Calculated properties

[r2SCAN with semicore states] non-crystalline InGaZnO4 formed by cooling at 270 kelvin per picosecond, O atom (bonded to 1 In and 3 Zn at 1.93 to 2.34 Å), defect-free, quenched sample 6 (remark: such values missed their lab check; a learned potential made the glass): C_Q(¹⁷O) = 2.67 MHz